DFT results

crystal, case, functional, remark, intrinsic-atomic-orbital (IAO) charge of Hf (ground state) [e]
a-HfO2/a-Al2O3 stack, Hf atom (bonded to 7 O at 2.06 to 2.27 Å; 5.8 Å into the amorphous HfO2 from the interface) in a stack, HSE06, one small model of the interface, 1.60